{"compound": "Si_Mo defect in a free-standing MoSi2N4 monolayer", "method": "rev-vdW-DF2", "remark": "such values missed their lab check", "(2-/-) double acceptor level above the valence band [eV]": 1.61, "(2-/-) double acceptor level below the conduction band [eV]": 0.15, "ε(-1/-2) vs. vacuum [eV]": -3.97}
{"compound": "SrNi2Ge", "space_group": "P63/mmc", "method": "DFT-r2SCAN", "unit-cell parameter a [angstrom]": 4.096, "unit-cell edge length c [angstrom]": 10.471}